Computed values

Q: What does harmonic transition-state theory on rev-vdW-DF2 give for CH3C(C)CHC(C)CH3* → CH3C(C)CH* + CH3CC* on Ru(0001) precovered with 9.8 O atoms/nm² (slab area 1.02 × 10⁻¹⁴ cm² per cell) (remark: this method missed its lab check on clean surfaces' barriers; the barrier may be too high, as the path starts above the reactants' lowest state)?
A: The log10(k_1/s⁻¹), forward step, T = 200 °C is -14.6, the log10(k_1/s⁻¹), forward step, T = 300 °C is -9.8, the log10(k_1/s⁻¹), forward step, T = 400 °C is -6.5 and the log10 of the backward rate constant in site⁻¹ s⁻¹ at 300 °C and unit coverages is -0.2.